gas-phase dissociative electron attachment e⁻ + ZnMe(SiMe3) → ZnMe + SiMe3⁻
functional: B2GP-PLYP-D3(BJ)//ωB97X-D3(BJ)
remark: not checked against measurements
thermochemical threshold energy at 0 K: 2.09 eV

gas-phase dissociative electron attachment e⁻ + Ti(OiPr) → Ti⁻ + OiPr
functional: B2GP-PLYP-D3(BJ)//ωB97X-D3(BJ)
remark: not checked against measurements; a ground state's spin is unsure
thermochemical threshold energy at 0 K: 4.05 eV

electron-impact ion-pair formation from gas-phase ZnBrI giving ZnI⁺ and Br⁻
functional: ωB97M-V//ωB97X-D3(BJ)
remark: not checked against measurements
thermochemical threshold energy at 0 K: 8.79 eV

gas-phase ion-pair formation e⁻ + SbMe2(iPr) → SbMe(iPr)⁺ + CH3⁻ + e⁻
functional: B2GP-PLYP-D3(BJ)//ωB97X-D3(BJ)
remark: not checked against measurements
thermochemical threshold energy at 0 K: 9.75 eV

gas-phase dissociative electron attachment e⁻ + BMe2(AsH3) → BMe2⁻ + AsH3
functional: ωB97M-V//ωB97X-D3(BJ)
remark: not checked against measurements; the neutral has a lower form
thermochemical threshold energy at 0 K: 0.37 eV

reaction Ti(GeH$_3$)Cl$_3$(g) + e⁻ → Ti(GeH$_3$)Cl$_2$(g) + Cl⁻(g)
functional: B2GP-PLYP-D3(BJ)//ωB97X-D3(BJ)
remark: not checked against measurements
thermochemical threshold energy at 0 K: 0.90 eV

gas-phase dissociative electron attachment e⁻ + Ir(acac)(CO) → Ir(CO) + acac⁻, acac: acetylacetonato
functional: B2GP-PLYP-D3(BJ)//ωB97X-D3(BJ)
remark: not checked against measurements
thermochemical threshold energy at 0 K: 0.89 eV

PF$_3$⁻ formation from Ni(CO)(PF$_3$) by gas-phase DEA with loss of neutral Ni(CO)
functional: ωB97M-V//ωB97X-D3(BJ)
remark: not checked against measurements
thermochemical threshold energy at 0 K: 1.89 eV

dissociative electron attachment to gas-phase SbI yielding I⁻ and Sb
functional: r²SCAN-D4//ωB97X-D3(BJ)
remark: not checked against measurements
thermochemical threshold energy at 0 K: -0.81 eV

the gas-phase ion-pair formation e⁻ + SiH2(OH)2 → SiH2(OH)⁺ + OH⁻ + e⁻
functional: B2GP-PLYP-D3(BJ)//ωB97X-D3(BJ)
remark: not checked against measurements
thermochemical threshold energy at 0 K: 11.06 eV

gas-phase EI fragmentation RhF$_6$ + e⁻ → [RhF$_5$]⁺ + F + 2e⁻
functional: r²SCAN-D4//ωB97X-D3(BJ)
remark: not checked against measurements
thermochemical threshold energy at 0 K: 14.74 eV

gas-phase negative ion formation via e⁻ + AsOF$_2$ → AsOF⁻ + F
functional: CCSD(T)//ωB97X-D3(BJ)
remark: not checked against measurements
thermochemical threshold energy at 0 K: 1.14 eV